| Compound | Space group | System | Method | Remark | Result |
|---|---|---|---|---|---|
| PtKGe$_2$ | Cmcm | (100) surface plane | r2SCAN | - | surface energy 0.5 J/m2 |
| Mg$_6$SeS$_5$ | C2/m | - | G0W0@r2SCAN (with r2SCAN's spin-orbit coupling added) | - | calculated least direct gap by G0W0 with spin-orbit coupling 4.56 eV; calculated excess of the least direct gap over the band gap by G0W0 with spin-orbit coupling 0.15 eV |
| TaSb$_3$O$_8$ | Pc | - | r2SCAN+rVV10 | - | volume 13 Å³/atom |
| Cd2Sn2Sb3As | C2 | - | r2SCAN | - | net magnetic moment 0.0 μB/atom |
| ZrNb5C5 | C2/m | (010) surface | r2SCAN | - | surface energy 1.8 J/m2 |
| AlCrFe$_2$ | Fm-3m | - | r2SCAN | - | formation energy 0.0 eV/atom |
| Zr4NbGa3 | I4/mcm | (411) surface | r2SCAN | - | adsorption energy of H by r2SCAN -1.30 eV; adsorption energy of OH by r2SCAN -2.794 eV; adsorption energy of H less that of OH by r2SCAN 1.50 eV |
| Cd5SeS4 | R3m | (11-20) surface | r2SCAN+rVV10 | - | ionization energy 6.2 eV |
| Mo$_8$NiCa$_7$O$_{32}$ | P1 | - | r2SCAN, from the elastic constants | - | longitudinal sound speed of a polycrystal 5.34 km/s; shear sound speed of a polycrystal 2.89 km/s; Debye temperature from the elastic constants 407 K |
| Ga$_4$Zn$_7$Y$_3$ | C2/m | Cl interstitial defect (Cl$_\text{i}$) | r2SCAN | - | binding energy of one added Cl atom -0.14 eV; volume that one added Cl atom takes up 29.8 Å³; change of the cell's net moment with one Cl atom added 0.00 μB |
| Ca3InO | Pm-3m | (100) surface | RPBE | - | adsorption energy of H by RPBE -0.60 eV |
| Li7NbO6 | R3 | - | derived from HSE06, and from the study of self-trapping (r2SCAN, with the carrier's self-interaction removed), with any spin-orbit correction | - | calculated band gap, with any spin-orbit shift, less the depth of the self-trapped electron's level 3.54 eV |
| Y3ScO6 | R-3 | - | HSE06 | - | formation energy -3.7 eV/atom |
| Ti2NbC3 | Pnma | (010) surface | r2SCAN | on (010), O next to Ti, H to C | energy of H2O's fragments side by side in r2SCAN -0.50 eV |
| NaGeSb | P6$_3$mc | (0001) surface plane | r2SCAN | may be polar | surface energy 0.6 J/m2 |
| MgCdTeSe | R3m | - | HSE06 | - | calculated least direct gap 1.83 eV; calculated band gap with spin-orbit coupling 1.53 eV |
| Pd$_3$NdS$_4$ | Pm-3n | - | r2SCAN | - | density 6.43 g/cm³; energy above competing phases -25 meV/atom; states at Fermi level 0.43 per eV per atom |
| NiCo$_2$ | Pnma | - | r2SCAN | - | largest atomic moment 2.01 μB; magnetisation 1.60 T; size of the spin polarisation at Fermi level 68 %; lead of parallel spins over the best other order 161 meV per magnetic atom |
| LaAsTe | Pnma | - | r2SCAN | - | energy of the cheapest swap of two unlike atoms 1.05 eV |
| ScGe$_3$Te$_6$ | P2$_1$/m | - | r2SCAN+rVV10 | - | exfoliation energy 24.8 meV/Å²; exfoliation energy without the dispersion term 7.94 meV/Å² |
| GeTe$_3$ | P1 | - | r2SCAN+rVV10 | - | volume 31 Å³/atom |
| AlIn$_2$P$_3$ | I-4m2 | Cu incorporated on the Al sublattice (Cu$_\text{Al}$) | r2SCAN, against HSE06's band edges | - | defect's deepest level, from the nearer band edge 0.97 eV |
| PdBa$_2$ | Pnma | - | r2SCAN | - | volume 38 Å³/atom |
| MgCdTe2 | R3m | - | HSE06 | - | calculated least direct gap 2.22 eV; calculated band gap with spin-orbit coupling 1.93 eV |
| AgLa$_2$Si$_3$ | Fmmm | dilute limit of P doping | r2SCAN | - | heat of solution of P -1.35 eV; heat of solution of P at saturation 1.14 eV; change of volume by one atom of P -3.6 Å³; excess of the heat at saturation over that from the element 2.49 eV |
| layered perovskite MoSr$_2$O$_4$ | - | - | PBEsol | - | density 5.78 g/cm³; energy above competing phases 5 meV/atom; states at Fermi level 0.34 per eV per atom |
| NbSi | Cmcm | - | r2SCAN | - | density 6.55 g/cm³; energy above competing phases 40 meV/atom; cohesive energy 6.15 eV/atom; states at Fermi level 0.51 per eV per atom |
| AlSbTe | Pnma | - | HSE06 with spin-orbit coupling where it matters, averaged at 300 K, over all directions | - | mean hole mass in HSE06 0.52 mₑ |
| NaKSe | Pnma | - | DD-r2SCANH with spin-orbit coupling | - | excess of the least direct gap over the band gap by DD-r2SCANH 0.00 eV |
| Ni$_4$CaB | P6/mmm | - | PBEsol | - | net magnetic moment 0.0 μB/atom |
| RhNiAs$_6$ | C2/m | - | r2SCAN+rVV10 | - | net magnetic moment 0.0 μB/atom |
| K$_2$WO$_4$ (potassium wolframate) | C2/m | (001) surface plane | band alignment in G0W0 (on r2SCAN's bands) | about 2.0 eV less on a face of like energy | ionisation energy by G0W0 8.56 eV; electron affinity by G0W0 1.19 eV; margin for making oxygen at pH 7 by G0W0 3.31 eV |